DFT results

r2SCAN predicts that InBSb2 (space group P-4m2) (uniaxial strain ∥ [100]: +1%) has a density of states within about 0.2 eV of the Fermi level of 0.079 states/eV per atom, an energy relative to the unstrained cell of 0.691 meV/atom and a uniaxial stress, positive in tension of 0.814 GPa. PBEsol predicts that Y5B (space group R-3m) (remark: doubtful: the average over energy may be far from the value at the Fermi level itself, and can even change the other way) has a density of states within about 0.2 eV of the Fermi level of 1.354 states/eV per atom. mBEEF predicts that TiMoC2 (space group R3m) has a density of states within about 0.2 eV of the Fermi level of 0.048 states/eV per atom. optB88-vdW gives NbPtSi (space group P6_3mc) (at the lattice parameters of HfPtSi) a density of states within about 0.2 eV of the Fermi level of 1.012 states/eV per atom.